AsNO (Cc) (on the lattice of PNO) was studied in DFT-HSE06, where its theoretical band gap equals 4.2 eV.

Within v2-sregTM, V6Sn2O (P-3m1) is found to have a D(E) averaged from about 0.2 eV below to about 0.2 eV above E_F of 0.628 states/eV per atom.

Within DFT-PBEsol, ZnRb₂GeSe₄ (I4̄2m, #121) is found to have a total (electronic + ionic) dielectric constant of 9.

Pb₃Ge₅ (Amm2, #38) was studied in DFT-r2SCAN, where its D(E) averaged from about 0.2 eV below to about 0.2 eV above E_F equals 0.164 states/eV per atom.